DFT results

formula	space group	case	theory	remark	result
Pd<sub>6</sub>IrCo<sub>5</sub>	Cm	close dopant pair	PBEsol	doubtful	net spin magnetisation per cell 22.79 Bohr magnetons
FeCoNi4S8	I-4m2	neutral S vacancy (next to 1 Fe and 3 Ni), 28-atom cell	LDA	doubtful: the result may owe much to the strain of another method's geometry	net spin magnetisation per cell 2.515 Bohr magnetons; largest local spin magnetic moment μ<sub>spin</sub> 2.290 Bohr magnetons
MgRuPb2O6	C2/m	Sb substituting for Pb, 1 in 6	HSE06	-	net spin magnetisation per cell 7 Bohr magnetons; largest local spin magnetic moment μ<sub>spin</sub> 1.605 Bohr magnetons
BiSrBS<sub>4</sub>	P-1	neutral S on the Bi site, calculated in a cell of 28 atoms	vdW-DF-cx	-	net spin magnetisation per cell 1 Bohr magnetons; largest local spin magnetic moment μ<sub>spin</sub> 0.346 Bohr magnetons
ordered Hf<sub>0.25</sub>Zr<sub>0.75</sub>O<sub>2</sub>	I-42m	Ta replacing Zr (site 2 of 2), sublattice concentration 1/12	r2SCAN	-	net spin magnetisation per cell 0.999 Bohr magnetons; largest local spin magnetic moment μ<sub>spin</sub> 0.705 Bohr magnetons
8H-SiC	P63mc	Ir substituting for Si (site 3 of 4), 12.5% Ir	B3LYP	doubtful	net spin magnetisation per cell 0.500 Bohr magnetons; largest local spin magnetic moment μ<sub>spin</sub> 0.187 Bohr magnetons
M-YTaO4	C2/c	Sn substituting for Ta, 1 in 4	r2SCAN+D3(BJ)	-	net spin magnetisation per cell 1 Bohr magnetons; largest local spin magnetic moment μ<sub>spin</sub> 0.272 Bohr magnetons
Al<sub>4</sub>CdP<sub>4</sub>Se	R3m	neutral P monovacancy (site 3 of 4), calculated in a cell of 40 atoms	r2SCAN	doubtful: the moment doesn't fit the electron count, so bands are partly filled on this k-mesh	net spin magnetisation per cell 0.778 Bohr magnetons; largest local spin magnetic moment μ<sub>spin</sub> 0.076 Bohr magnetons
Na5NpO6	C2/m	N substituting for O (site 1 of 2), 1 in 18	PBEsol+U	-	net spin magnetisation per cell 1 Bohr magnetons; largest local spin magnetic moment μ<sub>spin</sub> 0.406 Bohr magnetons
stannite ZnCu<sub>2</sub>GeTe<sub>4</sub>	-	Nb replacing Cu, sublattice concentration 1/8	PBEsol	doubtful: the moment doesn't fit the electron count, so bands are partly filled on this k-mesh	net spin magnetisation per cell 0.646 Bohr magnetons; largest local spin magnetic moment μ<sub>spin</sub> 0.439 Bohr magnetons
Cd<sub>2</sub>YSbO<sub>6</sub>	R3	Mo replacing Sb, sublattice concentration 1/4	PBEsol	-	net spin magnetisation per cell 0.926 Bohr magnetons; largest local spin magnetic moment μ<sub>spin</sub> 0.504 Bohr magnetons
palmierite-type strontium orthovanadate	-	P replacing O (5-fold site), sublattice concentration 1/32	r2SCAN+D3(BJ)-ATM	-	net spin magnetisation per cell 1 Bohr magnetons; largest local spin magnetic moment μ<sub>spin</sub> 0.410 Bohr magnetons
SnAlAgSe<sub>4</sub>	I-4	As replacing Se, sublattice concentration 1/20	r2SCAN+D3(BJ)-ATM	-	net spin magnetisation per cell 1 Bohr magnetons; largest local spin magnetic moment μ<sub>spin</sub> 0.400 Bohr magnetons
magnesium boron nitride	P4/mmm	Li replacing Mg (4-fold site), sublattice concentration 1/24	r2SCAN	doubtful	net spin magnetisation per cell 0.115 Bohr magnetons; largest local spin magnetic moment μ<sub>spin</sub> 0.017 Bohr magnetons
indium phosphide	-	Fe replacing In, sublattice concentration 1/16	PBEsol	doubtful: the moment doesn't fit the electron count, so bands are partly filled on this k-mesh	net spin magnetisation per cell 3.889 Bohr magnetons; largest local spin magnetic moment μ<sub>spin</sub> 2.811 Bohr magnetons
AlCd<sub>2</sub>LiSe<sub>4</sub>	I-4	Ni replacing Al, sublattice concentration 1/5	r2SCAN	-	net spin magnetisation per cell 3 Bohr magnetons; largest local spin magnetic moment μ<sub>spin</sub> 1.538 Bohr magnetons